Calculated properties

crystal	case	theory	remark	EB(Hf 4f7/2) (adsorbate-free surface E_vac = 0, calibrated to one experimental line) [eV]
bare monoclinic-phase HfO2 (001) substrate	surface Hf atom (bonded to 4 O, and to 2 F of the adsorbate; 0.9 Å below the adsorbate-free surface's top heavy atom) beside reacted NF3 (split into N (on O) and 3 × F (on Hf)), coverage 0.95 × 10¹⁴ cm⁻²	PBEsol ΔSCF on r2SCAN+rVV10 geometries	its lab check passed, but had no case like this; the surface is metastable, as it has a lower form; its calibration, in a metal, may not carry over; other products may be lower; less sure for a transition metal in a compound	22.07